MoCl4 adsorbed on the Mo(321) surface precovered with 16.2 × 10^14 B atoms/cm², surface cell area 1.11 nm² by rev-vdW-DF2 (remark: a pose with a barely broken bond is lower; an adsorbed state may be short-lived; it may split as it lands; the search may have missed a lower arrangement of the layer) → d_min(Mo–B), adsorbate Mo to surface B 2.14 angstrom, minimum Mo-Mo bond length between adsorbate and surface 2.65 angstrom, d_min(Cl–Mo), adsorbate Cl to surface Mo 2.42 angstrom, d_min(Cl–B), adsorbate Cl to surface B 1.91 angstrom, maximum Mo–Cl bond distance in the adsorbate 2.47 angstrom